Task: estimate the DFT (r2SCAN) result for HfZr2InC [P4/mmm].
Answer: mean imaginary dielectric constant ε₂ due to interband transitions at wavelengths of 800 to 2500 nm 17

Task: estimate the DFT (r2SCAN) result for Nb5B2P [I4/mcm].
Answer: modulus of rigidity (G) 167 GPa, E 407 GPa, Poisson coefficient 0.22, volumetric mass density 7.74 g cm⁻³, bulk modulus of elasticity 239 GPa and universal elastic anisotropy (A_U) 0.04